Crystal & Space group & Case & Functional & γ_surf [J/m²] \\
\hline
MoTiSi4(110) slab & F222 & 6.1 Å slab & DFT-PBE & 2.31 \\